## CuAl2-type iron distannide, Ti-on-Fe substitution (TiFe), 25% Ti
GGA-PBEsol results
remark: not the ground state
lattice parameter a: 6.558 angstrom
c: 5.282 angstrom
avg. dopant–NN distance (10 neighbors): 2.805 angstrom
per-atom volume change ΔV/V0: 4.472 %

## Ca2AsI [R-3m], (11-20) surface, 6.5 Å film
AM05 results
remark: doubtful: it includes the strain energy of another functional's geometry
γ_surf: 0.74 J m⁻²

## RhPt2B [Pmmn]
SevenNet-l3i5 (machine-learned potential) results
incompressibility: 197 GPa

## BaAgHgGa3 [P63/mmc]
optB88-vdW results
remark: doubtful: it includes the strain energy of another functional's geometry
formation energy per atom: -0.25 eV atom⁻¹

## La3Cu2BiO8 [P4mm], Li-on-Cu substitution (LiCu) (site 1 of 2), 1 in 4
GGA-PBEsol results
total spin moment ms of the cell: 0.000 μ_B
largest on-site spin moment: 0.000 μ_B

## ordered ZrFe4Si0.5Ge1.5 [Amm2]
GGA-PBEsol results
average distance d_avg from Ge to the 6 nearest atoms: 2.363 angstrom

## Nb3Si2 [P4/mbm], Zn-on-Nb substitution (ZnNb) (6-fold site), 1 in 18
rev-vdW-DF2 results
DOS near EF (about ±0.4 eV): 0.527 states/eV per atom

## Ni10Si2Se3S [Amm2]
r²SCAN+D3(BJ) results
cell volume per atom: 13.5 Å³/atom

## MnIr2Co [P4/mmm], neutral N in an interstitial position (N(i)), 32-atom cell
LDA results
remark: doubtful
DOS near EF (about ±0.4 eV): 1.206 states/eV per atom
spin polarization P close to the Fermi level: 37.06 %
total spin moment ms of the cell: 16.8 μ_B
largest on-site spin moment: 2.677 μ_B

## VRh3Ga2 [P4/mmm]
r²SCAN results
DOS near EF (about ±0.2 eV): 0.464 states/eV per atom

## GeS2 [P42/nmc], Fe substituting for Ge, 1 in 8
r²SCAN0 results
remark: doubtful: the moment doesn't fit the electron count, so bands are partly filled on this k-mesh
theoretical largest energy gap near the Fermi level: 1.686 eV
theoretical gap between the highest occupied and lowest unoccupied levels: 0.000 eV
total spin moment ms of the cell: 4.5 μ_B
largest on-site spin moment: 3.859 μ_B
experiment: undoped GeS2 (amorphous): optical gap = 3.15 eV

## InSiTe3 [P-31m], nanosheet, 1 layer
r²SCAN+D4 results
theoretical minimum vertical band gap: 1.189 eV

## CsRbTe3 [Cmc21], (110) surface, 20.5 Å film
LDA results
electron affinity: 3.44 eV

## FeIr6Pt [P4/mmm], Co substituting for Ir (next to 2 Fe, 8 Ir and 2 Pt), 1 in 24
r²SCAN+rVV10 results
DOS near EF (about ±0.4 eV): 1.014 states/eV per atom
spin polarization P close to the Fermi level: 11.44 %
total spin moment ms of the cell: 15.74 μ_B
largest on-site spin moment: 3.216 μ_B

## V3SeS3 [Cm]
MACE-MPA-0 (machine-learned potential) results
cell volume per atom: 16.2 Å³/atom

## Ag9Cu [P4/m], (110) surface, 13.5 Å film
LDA results
theoretical E_gap: 0.00 eV